Formula, Space group, Functional, "Speed of sound (shear waves, polycrystal) [km s⁻¹]", Debye temperature from elastic wave velocities [K]
Cd2Zn2SSe3, Amm2, GGA-PBEsol, 2.006, 231.7
Ag2In2Te3Se, C2, SevenNet-0 (machine-learned potential), 1.257, 130.9
Sr2HfS4, Pbam, GGA-PBEsol, 2.565, 294.3
Ti2FeB6, R-3m, HSE06 hybrid DFT, 6.916, 1112